First-principles data

DFT (PBEsol) predicts that Li3Ag3PAs in P3m1 (+1% uniaxial strain along [0001], other dimensions held) has an average nearest-neighbor distance ⟨d$_{NN}$⟩ of 2.583 Å, a minimum distance from Ag to its nearest neighbors of 2.536 Å and a longest Ag–X distance (X = first-shell neighbor) of 2.954 Å.
DFT (PBEsol) predicts that HfTa$_{3}$O$_{8}$ in Pmmm (-4.5% uniaxial deformation along [010], cell otherwise fixed) has an average nearest-neighbor distance ⟨d$_{NN}$⟩ of 1.983 Å, a minimum distance from O to its nearest neighbors of 1.936 Å and a longest O–X distance (X = first-shell neighbor) of 2.086 Å.
DFT (LDA) gives Ru$_{2}$RhCo in P2/m (under +2.25% shear between [100] and [010]) an average nearest-neighbor distance ⟨d$_{NN}$⟩ of 2.565 Å, a minimum distance from Rh to its nearest neighbors of 2.565 Å and a longest Rh–X distance (X = first-shell neighbor) of 2.616 Å.
DFT (PBE) gives Be$_{5}$Hf in P6/mmm (under +4.5% shear between [1$\bar{1}$00] and [0001]) an average nearest-neighbor distance ⟨d$_{NN}$⟩ of 2.206 Å, a minimum distance from Hf to its nearest neighbors of 2.615 Å and a longest Hf–X distance (X = first-shell neighbor) of 2.898 Å.
DFT (r2SCAN) predicts that Pb$_{2}$Si$_{2}$CGe$_{3}$ in Pm (at the lattice parameters of Sn$_{2}$Si$_{2}$CGe$_{3}$) has an average nearest-neighbor distance ⟨d$_{NN}$⟩ of 2.212 Å and a mean distance between the Pb site and its first-shell neighbors of 2.329 Å.
DFT (PBEsol) gives AgTe in F$\bar{4}$3m (at the lattice parameters of AgSe) an average nearest-neighbor distance ⟨d$_{NN}$⟩ of 2.529 Å and a Te-site bond length averaged over the 4 nearest neighbours of 2.529 Å.
DFT (PBE) predicts that Sb3AlB2P6 in Cm (on the lattice of Ga3AlB2P6) has an average nearest-neighbor distance ⟨d$_{NN}$⟩ of 2.183 Å and a Sb-site bond length averaged over the 4 nearest neighbours of 2.661 Å.
DFT (PBEsol) gives Zn$_{2}$HgSeTe$_{2}$ in I$\bar{4}$m2 (at the lattice parameters of Cd$_{2}$HgSeTe$_{2}$) an average nearest-neighbor distance ⟨d$_{NN}$⟩ of 2.717 Å and a Zn-site bond length averaged over the 4 nearest neighbours of 2.690 Å.
DFT (PBE) predicts that HgCd$_{2}$S$_{3}$ in P6$_{3}$mc (at the lattice parameters of HgZn$_{2}$S$_{3}$) has an average nearest-neighbor distance ⟨d$_{NN}$⟩ of 2.430 Å and a Cd-site bond length averaged over the 4 nearest neighbours of 2.430 Å.
DFT (PBE) predicts that Ga$_{5}$AlAs$_{3}$Sb$_{3}$ in P3m1 (at the lattice parameters of Ga$_{5}$AlP$_{3}$Sb$_{3}$) has an average nearest-neighbor distance ⟨d$_{NN}$⟩ of 2.506 Å and an As-site bond length averaged over the 4 nearest neighbours of 2.488 Å.
DFT (PBE) predicts that TaHfWC$_{3}$ in I4mm (at the lattice parameters of TaNbWC$_{3}$) has an average nearest-neighbor distance ⟨d$_{NN}$⟩ of 2.205 Å and a Hf-site bond length averaged over the 6 nearest neighbours of 2.236 Å.
DFT (PBE) predicts that zinc-blende InSb in F-43m (+2% uniaxial strain along [110], other dimensions held) has an average nearest-neighbor distance ⟨d$_{NN}$⟩ of 2.885 Å, a minimum distance from Sb to its nearest neighbors of 2.885 Å and a longest Sb–X distance (X = first-shell neighbor) of 2.900 Å.
DFT (PBEsol) gives HfSiC$_{2}$ in Cm (under +6.75% shear between [010] and [100]) an average nearest-neighbor distance ⟨d$_{NN}$⟩ of 1.956 Å, a minimum distance from Hf to its nearest neighbors of 2.103 Å and a longest Hf–X distance (X = first-shell neighbor) of 2.219 Å.
rev-vdW-DF2 predicts that MoReS$_{4}$ in P$\bar{6}$m2 (at the lattice parameters of MoReSe$_{4}$) has an average nearest-neighbor distance ⟨d$_{NN}$⟩ of 2.421 Å and a S-site bond length averaged over the 3 nearest neighbours of 2.421 Å.
DFT (r2SCAN) predicts that Ru$_{11}$Pt in Pmm2 (+1.5% uniaxial deformation along [100], cell otherwise fixed) has an average nearest-neighbor distance ⟨d$_{NN}$⟩ of 2.633 Å, a minimum distance from Pt to its nearest neighbors of 2.692 Å and a longest Pt–X distance (X = first-shell neighbor) of 2.749 Å.
DFT (PBEsol) predicts that NiCuSn$_{2}$ in P$\bar{3}$m1 (at the lattice parameters of AuCuSn$_{2}$) has an average nearest-neighbor distance ⟨d$_{NN}$⟩ of 2.665 Å and a Ni-site bond length averaged over the 8 nearest neighbours of 2.689 Å.
DFT (PBEsol) gives Hf$_{4}$VN$_{3}$ in P6$_{3}$/mmc (at the lattice parameters of Hf$_{4}$AlN$_{3}$) an average nearest-neighbor distance ⟨d$_{NN}$⟩ of 2.320 Å and a V-site bond length averaged over the 12 nearest neighbours of 3.016 Å.
DFT (PBEsol) gives Ta2O5 in Pmmn (+2.4% biaxial strain in the (001) plane, other dimensions held) an average nearest-neighbor distance ⟨d$_{NN}$⟩ of 1.964 Å, a minimum distance from Ta to its nearest neighbors of 1.932 Å and a longest Ta–X distance (X = first-shell neighbor) of 2.248 Å.
DFT (LDA) gives K$_{4}$CdP$_{2}$ in R$\bar{3}$m (+3% uniaxial deformation along [0001], cell otherwise fixed) an average nearest-neighbor distance ⟨d$_{NN}$⟩ of 2.890 Å, a minimum distance from P to its nearest neighbors of 2.389 Å and a longest P–X distance (X = first-shell neighbor) of 2.389 Å.
DFT (PBE) gives ordered Hf$_{0.25}$Zr$_{0.75}$O$_{2}$ in Amm2 (+1.5% biaxial strain parallel to (001), zero out-of-plane strain) an average nearest-neighbor distance ⟨d$_{NN}$⟩ of 2.087 Å, a minimum distance from Hf to its nearest neighbors of 2.077 Å and a longest Hf–X distance (X = first-shell neighbor) of 2.080 Å.
DFT (LDA) gives K5AuPSb in P63mc (on the lattice of K5AuPAs) an average nearest-neighbor distance ⟨d$_{NN}$⟩ of 2.904 Å and a mean distance between the Sb site and its first-shell neighbors of 2.636 Å.
DFT (PBEsol) gives Mn$_{2}$ZnAl in P4/mmm (under +2.25% shear between [110] and [001]) an average nearest-neighbor distance ⟨d$_{NN}$⟩ of 2.557 Å, a minimum distance from Mn to its nearest neighbors of 2.556 Å and a longest Mn–X distance (X = first-shell neighbor) of 2.711 Å.
DFT (PBEsol) predicts that NbSi$_{7}$C$_{8}$ in P3m1 (+3% biaxial strain parallel to (0001), zero out-of-plane strain) has an average nearest-neighbor distance ⟨d$_{NN}$⟩ of 1.924 Å, a minimum distance from Si to its nearest neighbors of 1.899 Å and a longest Si–X distance (X = first-shell neighbor) of 1.945 Å.
DFT (PBE) gives Ru$_{6}$GeSi$_{2}$ in P$\bar{6}$2m (at the lattice parameters of Pt$_{6}$GeSi$_{2}$) an average nearest-neighbor distance ⟨d$_{NN}$⟩ of 2.542 Å and a mean distance between the Ru site and its first-shell neighbors of 2.784 Å.
DFT (PBEsol) predicts that TiOsAs in P31m (at the lattice parameters of TiOsP) has an average nearest-neighbor distance ⟨d$_{NN}$⟩ of 2.452 Å and an As-site bond length averaged over the 9 nearest neighbours of 2.516 Å.
DFT (LDA) predicts that AgInAsI in R3m (-4.5% biaxial strain in the (11-20) plane, other dimensions held) has an average nearest-neighbor distance ⟨d$_{NN}$⟩ of 2.514 Å, a minimum distance from As to its nearest neighbors of 2.424 Å and a longest As–X distance (X = first-shell neighbor) of 2.524 Å.
DFT (PBE) predicts that Cs$_{2}$YAuCl$_{6}$ in Fm$\bar{3}$m (at the lattice parameters of Rb$_{2}$YAuCl$_{6}$) has an average nearest-neighbor distance ⟨d$_{NN}$⟩ of 2.877 Å and a Cs-site bond length averaged over the 12 nearest neighbours of 3.803 Å.
DFT (PBE) predicts that ordered W$_{0.25}$Mo$_{0.75}$O$_{2}$ in Cmmm (at the lattice parameters of WRu$_{3}$O$_{8}$) has an average nearest-neighbor distance ⟨d$_{NN}$⟩ of 1.943 Å and a Mo-site bond length averaged over the 6 nearest neighbours of 2.005 Å.
r2SCAN+D3(BJ) predicts that WHfS$_{2}$Se$_{2}$ in Pm (at the lattice parameters of WMoS$_{2}$Se$_{2}$) has an average nearest-neighbor distance ⟨d$_{NN}$⟩ of 2.463 Å and a Hf-site bond length averaged over the 6 nearest neighbours of 2.549 Å.
DFT (PBE) predicts that YScGaN3 in P3m1 (on the lattice of YScInN3) has an average nearest-neighbor distance ⟨d$_{NN}$⟩ of 2.320 Å and a Ga-site bond length averaged over the 6 nearest neighbours of 2.303 Å.
DFT (PBE) gives an ultrathin sheet of VMoSe$_{4}$ an average nearest-neighbor distance ⟨d$_{NN}$⟩ of 2.512 Å, a thickness between the outermost atoms of 3.297 Å, an a-axis length of 3.314 Å, a lattice parameter b of 5.784 Å and a V-site bond length averaged over the 6 nearest neighbours of 2.506 Å.
rev-vdW-DF2 predicts that PbGeO$_{2}$ in P4/nmm (at the lattice parameters of SnGeO$_{2}$) has an average nearest-neighbor distance ⟨d$_{NN}$⟩ of 2.188 Å and a Pb-site bond length averaged over the 4 nearest neighbours of 2.268 Å.